Calculated properties

When Br$_{O}$ in CaO (1 in every 16 substituted) is calculated with r2SCAN+D3(BJ)-ATM, the substitution energy E$_{sub}$ is 6.07 eV.
We ran SCAN+rVV10 on Pb substituting for Zr in Hf3Zr2CN4 [C2/m] (1 in 6) (remark: doubtful: it includes the strain energy of another functional's geometry) and found that its substitution energy E$_{sub}$ is 7.32 eV.
When W$_{Hf}$ (8-fold site) in In$_{3}$Hf$_{5}$ [No. 193] (1 in every 20 substituted) is calculated with r2SCAN, the substitution energy E$_{sub}$ is 0.87 eV.
We ran optB86b-vdW on Pd$_{Ag}$ in GaCu$_{2}$AgSc$_{4}$ [No. 166] (1 in every 4 substituted) (remark: doubtful: it includes the strain energy of another functional's geometry) and found that its substitution energy E$_{sub}$ is -1.33 eV.
We ran r2SCAN+SOC on Zr$_{Hf}$ in V$_{2}$Hf$_{2}$C$_{3}$ [No. 12] (1 in every 10 substituted) (remark: doubtful: it includes the strain energy of another functional's geometry) and found that its substitution energy E$_{sub}$ is 0.10 eV.
We ran PBEsol on Fe$_{Ta}$ (site 2 of 2) in Ta$_{4}$SrO$_{11}$ [No. 182] (1 in every 8 substituted) and found that its substitution energy E$_{sub}$ is 7.56 eV.
We ran r2SCAN on As$_{Bi}$ (site 2 of 3) in Bi$_{4}$Mg$_{2}$SrBa [No. 107] (1 in every 20 substituted) and found that its substitution energy E$_{sub}$ is -0.59 eV.
We ran HSE06+D3(BJ) on Bi$_{Re}$ in ReWNb$_{2}$Se$_{8}$ [No. 25] (1 in every 4 substituted) (remark: doubtful: the cell isn't fully relaxed) and found that its substitution energy E$_{sub}$ is 1.31 eV.
When Nb$_{Ti}$ (10-fold site) in NiPtTi$_{2}$Si$_{2}$ [No. 160] (1 in every 8 substituted) is calculated with HSE06 (remark: doubtful: it includes the strain energy of another functional's geometry), the substitution energy E$_{sub}$ is 1.31 eV.
When Ti$_{Hf}$ (site 2 of 2) in SnTaHf$_{2}$S$_{8}$ [No. 156] (1 in every 8 substituted) is calculated with r2SCAN+D3(BJ), the substitution energy E$_{sub}$ is 0.98 eV.
When Rh$_{Ca}$ in scheelite-type MoCaO$_{4}$ [No. 88] (1 in every 8 substituted) is calculated with PBEsol, the substitution energy E$_{sub}$ is 8.93 eV.
When Si$_{As}$ (site 1 of 3) in Al$_{5}$NAs$_{3}$Sb [No. 8] (1 in every 18 substituted) is calculated with PBEsol, the substitution energy E$_{sub}$ is 1.48 eV.
We ran HSE06 on Ge$_{Si}$ in NiRh$_{4}$Si$_{2}$ [No. 166] (1 in every 8 substituted) (remark: doubtful: it includes the strain energy of another functional's geometry) and found that its substitution energy E$_{sub}$ is 0.82 eV.
When Ca substituting for Sr (3-fold site) in Sr5Pd2In [Fmmm] (1 in 20) is calculated with r2SCAN+SOC (remark: doubtful: it includes the strain energy of another functional's geometry), the substitution energy E$_{sub}$ is -0.02 eV.
When Sn substituting for Si in ZnIn2SiO6 [R-3] (1 in 4) is calculated with LDA (remark: doubtful: it includes the strain energy of another functional's geometry), the substitution energy E$_{sub}$ is 3.72 eV.
When Hf$_{Nb}$ in Mo$_{3}$Nb$_{2}$Ti [No. 123] (1 in every 8 substituted) is calculated with PBEsol, the substitution energy E$_{sub}$ is 0.38 eV.
When Cu$_{Ta}$ in B-Ta$_{2}$O$_{5}$ (1 in every 12 substituted) is calculated with r2SCAN, the substitution energy E$_{sub}$ is 13.18 eV.
We ran r2SCAN on Co$_{Ir}$ (next to 6 Ga and 7 Ir) in GaIr$_{2}$ [No. 10] (1 in every 16 substituted) and found that its substitution energy E$_{sub}$ is 0.52 eV.
When Co$_{Sn}$ in fluorite-type Sn$_{2}$Pt (1 in every 16 substituted) is calculated with PET-OMat-S (machine-learned potential), the substitution energy E$_{sub}$ is 1.27 eV.
When In$_{Ga}$ (4-fold site) in Ga$_{3}$ZnAg$_{4}$Ca$_{2}$ [No. 21] (1 in every 9 substituted) is calculated with BEEF-vdW (remark: doubtful: it includes the strain energy of another functional's geometry), the substitution energy E$_{sub}$ is 0.06 eV.
We ran r2SCAN+D3(BJ) on C$_{B}$ in Mo$_{5}$B$_{2}$P [No. 69] (1 in every 8 substituted) and found that its substitution energy E$_{sub}$ is 1.78 eV.
We ran r2SCAN on Bi substituting for Cd in Cd2Sn2AsSb3 [C2] (1 in 8) (remark: doubtful) and found that its substitution energy E$_{sub}$ is 1.51 eV.
We ran PBEsol on Sn$_{Y}$ in YB$_{6}$ [No. 221] (1 in every 8 substituted) and found that its substitution energy E$_{sub}$ is 4.43 eV.
We ran SG4 on Ge$_{Ga}$ (9-fold site) in Ga$_{3}$Co$_{2}$Ca [No. 63] (1 in every 12 substituted) (remark: doubtful: it includes the strain energy of another functional's geometry) and found that its substitution energy E$_{sub}$ is -0.10 eV.